Compound; System; Method; Remark; Result
a-Si2N2O (1.7 NH2 nm⁻², 3.4 OH nm⁻², 3.4 NH nm⁻²); etch step (*NH)2(*O)Si(OH) + H2O(g) → (*NH)2Si(OH)2 + *OH (H2O breaking the Si-O back bond), at the Si that starts bonded to O at 1.62, O at 1.66, N at 1.70 and N at 1.73 Å, whose 1.66 Å bond breaks, 1.18 nm² cell; r2SCAN+rVV10; "one patch of a glass that a learned potential made; one site of one small amorphous model; the surface is metastable, as it has a lower form"; "Si-O distance at the transition state (a bond that the reaction forms) 1.85 Å; O-H distance at the transition state (a bond that the reaction forms) 1.12 Å; oxygen–hydrogen separation in the transition state for the bond that breaks 1.33 Å; silicon–oxygen separation in the transition state for the bond that breaks 2.02 Å; lower bound for the imaginary wavenumber at the transition state 653 1/cm"
(OH + H)/Si0.5Ge0.5(100) (one Si–OH and one Ge–H per dimer, alternate sides of the row); etch step (*Ge)2(*GeH)Si(OH) + H2O(g) + H2O(g) → (*Ge)2Si(OH)2 + *GeH2 + H2O(g) (H2O breaking the Si-Ge dimer bond, with a second H2O as the proton's relay), at the Si that starts bonded to O at 1.66, Ge at 2.39, Ge at 2.39 and Ge at 2.46 Å, whose 2.46 Å bond breaks, 1.22 nm² cell; r2SCAN+rVV10; one random arrangement of the alloy; "Si-O distance at the transition state (a bond that the reaction forms) 1.72 Å; O-H distance at the transition state (a bond that the reaction forms) 1.07 Å; Ge-H distance at the transition state (a bond that the reaction forms) 2.34 Å; O-H distance at the TS (shorter of the two bonds cleaved) 0.99 Å; transition-state O-H bond length, longer of the two bonds broken 1.41 Å; silicon–germanium separation in the transition state for the bond that breaks 3.47 Å"